First-principles data

Mg3Co2Ga [P4/mmm, no. 123] was studied in HSE03 (remark: doubtful: it relaxed to a cell whose proportions differ from the given one's by over 8%; without LO-TO splitting), where its highest Γ-point phonon frequency equals 262 cm-1.